Q: What does LDA give for the (11-20) surface of Pb5S3Te2 (R-3m) (8.6 Å film) (remark: doubtful: it includes the strain energy of another functional's geometry)?
A: The surface energy is 0.49 J/m².

Task: estimate the PET-MAD-S 1.6 (machine-learned potential) result for the (100) surface of ThSb2 (P4/nmm) (8.7 Å film).
Answer: surface energy 1.11 J/m²

Task: estimate the LDA result for the (112̄0) surface plane of Zn₃CuAg (P3m1, no. 156) (6.4 Å slab) (remark: doubtful: it includes the strain energy of another functional's geometry).
Answer: surface energy 1.39 J/m²

Q: What does PBEsol give for the (110) surface plane of AgCoFe₂ (Pmmm, no. 47) (8.6 Å slab) (remark: doubtful: it includes the strain energy of another functional's geometry)?
A: The surface energy is 1.88 J/m².

Task: estimate the EAM (force field) result for the (111) surface plane of Ag₃Pt (Pm3̄m, no. 221) (9.3 Å slab).
Answer: surface energy 1.24 J/m²

Q: What does PBEsol give for the (010) surface of TaWO4 (Cmmm) (14.1 Å film)?
A: The surface energy is 1.38 J/m².

Task: estimate the PBEsol result for the (111) surface of Cu2O (Pn-3m) (4.9 Å film).
Answer: surface energy 0.92 J/m²

Task: estimate the PBEsol result for the (010) surface plane of Bi₃SbSeTe₅ (Cm, no. 8) (4.3 Å slab).
Answer: surface energy 0.29 J/m²

Task: estimate the LDA result for the (112̄0) surface plane of In₃P₂As (P3m1, no. 156) (6.4 Å slab) (remark: doubtful: it includes the strain energy of another functional's geometry).
Answer: surface energy 0.76 J/m²

Q: What does PET-MAD-S 1.6+D3(BJ) (machine-learned potential) give for the (010) surface plane of sodium bismuth sulfide (NaBiS₂) (Fdd2, no. 43) (11.6 Å slab)?
A: The surface energy is 0.45 J/m².

Task: estimate the r²SCAN result for the (010) surface plane of LiNa₅C₆ (Imm2, no. 44) (12.1 Å slab).
Answer: surface energy 0.45 J/m²

Q: What does LDA give for the (11-20) surface of Ge5C (P3m1) (3.8 Å film) (remark: doubtful: it includes the strain energy of another functional's geometry)?
A: The surface energy is 0.65 J/m².

Task: estimate the PET-OMat-S (machine-learned potential) result for the (010) surface plane of PdPtGeSi (P2₁/m, no. 11) (7.2 Å slab).
Answer: surface energy 1.11 J/m²

Task: estimate the MACE-MPA-0 (machine-learned potential) result for the (100) surface plane of NbTiO₄ (I4̄m2, no. 119) (5.9 Å slab).
Answer: surface energy 0.77 J/m²

Task: estimate the PET-OMAD-S (machine-learned potential) result for the (001) surface of rock-salt YAs (Fm-3m) (14.6 Å film).
Answer: surface energy 0.76 J/m²

Task: estimate the PBEsol+D3 result for the (100) surface of CuBiSCl2 (Cmcm) (8.0 Å film) (remark: doubtful: it includes the strain energy of another functional's geometry).
Answer: surface energy 0.59 J/m²